DFT results

HSE06+D3(BJ) predicts that Sb substituting for Ta in TaNb2MoS8 [P-6m2] (1 in 4) has an electronic density of states near the Fermi level (within about 0.4 eV) of 0.203 states/eV per atom, a spin polarisation in the vicinity of the Fermi level of -42.42 % and a maximum local spin moment of 0.629 μ_B.